Calculated properties

We ran r2SCAN-D4//rev-vdW-DF2 on solid In2(C8H18As)2(Et)4 (C8H18As has SMILES CC(C)(C)[As-]C(C)(C)C) (molecular solid, space group: P2/c, formula units per primitive cell: 2) (remark: the same calculation in rev-vdW-DF2 missed its lab check on differences between like compounds; melting and decomposition are ignored; this method overstates metal-organics' vapor pressures, on average over tenfold) and found that its log₁₀(P_sat/Pa) at 25 °C is -4.9, its log₁₀(P_sat/Pa) at 150 °C is 2.0, its log₁₀(P_sat/Pa) at 200 °C is 3.7, its log₁₀(P_sat/Pa) at 250 °C is 5.1 and its temperature giving 1 Torr saturation vapor pressure over the solid is 426 K.

When gaseous RhH(PF3)3 (name: hydridotris(trifluorophosphine)rhodium) is calculated with G0W0@ωB97X-D3(BJ)//ωB97X-D3(BJ) (remark: not checked against measurements), the ionization energy of occupied level 1, counted from the highest, degenerate levels grouped is 8.7 eV, the ionization energy of occupied level 2, counted from the highest, degenerate levels grouped is 9.7 eV, the ionization energy of occupied level 3, counted from the highest, degenerate levels grouped is 9.9 eV, the ionization energy of occupied level 4, counted from the highest, degenerate levels grouped is 10.7 eV, the ionization energy of occupied level 5, counted from the highest, degenerate levels grouped is 11.2 eV and the ionization energy of occupied level 6, counted from the highest, degenerate levels grouped is 12.7 eV.

We ran DFT-r2SCAN on the Sn_In–C_As center in CuAu-I ordered GaInAs2 (space group P-4m2) (In and Ga in alternate (001) planes (the real alloy is mostly random), charge 0, Cs symmetry, local vibrational mode: the 2nd highest of 3) and found that its fractional contribution of the defect's carbon atom to the kinetic energy of the mode is 0.94, its fraction of the mode's kinetic energy on a Ga atom 2.09 Å from the defect's C atom (larger fraction of 2 such atoms) is 0.03, its lesser of the fractional contributions to the mode kinetic energy from the 2 Ga neighbours 2.09 Å away from the C of the defect is 0.03 and its inclination to the c axis of the motion of the carbon atom in the defect is 88 °.

When an O atom (bonded to 3 Ga; 2.88 Å from the defect) at an O vacancy (charge +2; the missing O was bonded to 1 In and 2 Ga; nearest metals Ga at 2.1 Å, In at 2.1 Å, Ga at 2.2 Å, Ga at 2.6 Å and Ga at 3.4 Å) in amorphous In-Ga-O with In:Ga = 1:2 is calculated with DFT-r2SCAN (remark: not checked against measurements; a learned potential made the glass; without the cell's charged background, about 0.2 eV higher per unit of positive charge; with the core hole its sign may differ), the O 1s binding energy shift in the initial-state approximation, relative to the O mean in the pristine film is 0.84 eV and the O 1s binding energy shift in the initial-state approximation, relative to the same atom without the defect is 0.23 eV.

We ran DFT-PBEsol on perovskite-type BaZrO3 with 2 Nb on the Zr sublattice and 1 vacancy on the Ba sublattice per 8 formula units (minimum-energy configuration among those sampled, fully optimized, R-3m symmetry, a ≤ b ≤ c in pseudocubic notation) (remark: the same calculation in PBEsol on the r2SCAN+rVV10 structure missed its lab check) and found that its optical relative permittivity parallel to a is 5.12, its b-axis optical permittivity is 5.12 and its ε^∞_cc is 5.12.

When the band of the antisymmetric N-C stretch of CH3 bonded to N (mixed with the rock of CH3 bonded to N; 2 modes per cell) at the reacting site after the step O-SiMe3* + Sn(NMe2)4 → O-Sn(NMe2)3* + SiMe3(NMe2) (earlier: SiMe3(NMe2) binds at O-H and loses NMe2 as HNMe2) on Q³ α-cristobalite SiO2(101) surface (4.9 SiOH nm⁻²) (slab model with a cell area of 1.6 nm²) is calculated with r2SCAN+rVV10 (remark: such values missed their lab check in r2SCAN+rVV10; the product may have lower forms), the ν̃_harm of the band's lowest-wavenumber component is 1177 cm⁻¹, the ν̃_harm of the band's highest-wavenumber component is 1186 cm⁻¹, the band position in the harmonic approximation with the electric vector perpendicular to the surface is 1184 cm⁻¹ and the ω_harm (E ∥ surface) is 1178 cm⁻¹.

When the reaction NH3(g) → N(surface) + 3/2 H2(g) on initially bare InP(110), after adsorbing 1.4 N per nm² (1.47 nm² cell) is calculated with HSE06//r2SCAN+rVV10 (remark: r2SCAN+rVV10 missed its lab check on metals; a rebuilt layer, which a real surface needn't reach; this coverage is unstable against its neighbours, or a lower structure was missed), the coverage-averaged reaction energy, 0 → this coverage is 1.95 eV.

When an In atom (bonded to 5 O; 3.28 Å from the defect) at an O vacancy (charge 0; the missing O was bonded to 2 In, 1 Ga and 1 Zn; nearest metals In at 1.7 Å, In at 1.9 Å, Zn at 2.6 Å, Ga at 3.2 Å and Ga at 3.3 Å) in a-InGaZnO (In:Ga:Zn = 5:1:3) is calculated with DFT-r2SCAN (remark: such values missed their lab check, which had only other elements; a learned potential made the glass), the ¹¹⁵In quadrupolar coupling constant C_Q is 204 MHz and the η (EFG) is 0.45.